DFT results

crystal & system & functional & remark & result \\
\hline
amorphous ternary oxide containing indium and zinc in a mole ratio of 5 to 1 & H on metal at an O vacancy holding one H (charge +1) & DFT (r2SCAN) & such values missed their lab check, which had only other elements; a learned potential made the glass & size of the quadrupole coupling C_Q of ²H (mean over 6 sites) 0.050 MHz; size of the quadrupole coupling C_Q of ²H (lowest of 6 sites) 0.040 MHz; size of the quadrupole coupling C_Q of ²H (highest of 6 sites) 0.078 MHz; scatter (1σ) of the size of the quadrupole coupling C_Q of ²H (over 6 sites) 0.014 MHz \\
CH3N(CH2)CH3 adsorbate on Co(0001) & - & rev-vdW-DF2 & - & shortest bond from adsorbate C to surface Co 2.14 Å; shortest bond from adsorbate N to surface Co 2.03 Å; C-N bond length within the adsorbate 1.47 Å \\